Calculated properties

| Crystal | Symmetry | System | Theory | Remark | Result | measured |
|---|---|---|---|---|---|---|
| niobium oxide (Nb4O5) | P42/nmc, no. 137 | - | DFT-PBEsol | - | average DOS within approximately ±0.4 eV of the Fermi level 0.312 states/eV per atom | - |
| ullmannite-type IrBiTe | - | - | hybrid DFT (HSE06) | doubtful: the k-points may have missed a band edge, or a crossing of bands | computed largest spacing between adjacent energy levels near the Fermi level 1.208 eV; computed E_gap (HOMO-LUMO) 1.208 eV | - |
| Sn7GeSi6C2 | Pm, no. 6 | - | SevenNet-l3i5 (machine-learned potential) | - | K0 56 GPa | - |
| tungsten telluride (WTe2) | P-6m2, no. 187 | free-standing 2D crystal, 1 monolayer | HISS+SOC | - | computed band gap Eg 1.1 eV | WTe2 (1T', 6-layer polytype): band gap = 0.06 eV (quantum spin Hall monolayer on bilayer graphene/6H-SiC, ARPES) |
| CaAg2In2 intermetallic | Fmmm, no. 69 | Na_{Ca}, 1 of 6 replaced | SOGGA11 | - | average DOS within approximately ±0.4 eV of the Fermi level 0.435 states/eV per atom | - |
| lithium manganese fluoride (Li2MnF5) | C2/c, no. 15 | Li_{i}×, supercell size: 32 atoms | DFT-PBEsol | doubtful: the moment doesn't fit the electron count, so bands are partly filled on this k-mesh | computed largest spacing between adjacent energy levels near the Fermi level 0.702 eV; computed E_gap (HOMO-LUMO) 0.000 eV | - |
| iridium nickel silicide (Ir3NiSi2) | P-4m2, no. 115 | V_{Ni}×, supercell size: 24 atoms | r2SCAN+rVV10 | - | average DOS within approximately ±0.4 eV of the Fermi level 0.629 states/eV per atom | - |
| LaHfCo10 intermetallic | Pmmm, no. 47 | V_{Co}× (site 2 of 5), 24-atom supercell, elemental reference states | SOGGA | doubtful: it includes the strain energy of another functional's geometry | formation energy 1.5 eV | - |
| Ca3TeO6 | P21/c | H substituting for O (site 2 of 3), 1 in 24 | r2SCAN+D4 | - | computed largest spacing between adjacent energy levels near the Fermi level 2.410 eV; computed E_gap (HOMO-LUMO) 0.611 eV | - |
| Sr5PtAg2 intermetallic | P-1, no. 2 | Pd_{Pt}, 1 of 4 replaced | DFT (LDA) | - | average DOS within approximately ±0.4 eV of the Fermi level 0.573 states/eV per atom | - |
| Ca4Zn4AsP3H4 | Cm, no. 8 | - | DFT (LDA) | doubtful: it includes the strain energy of another functional's geometry | mixing energy relative to CaZnPH and CaZnAsH in the P63mc structure 1.970 meV/atom | - |
| manganese iron silicide (MnFeSi) | P-62m, no. 189 | (10-10) facet, 10.9 Å slab | HSEsol | - | computed band gap Eg 0.0 eV | - |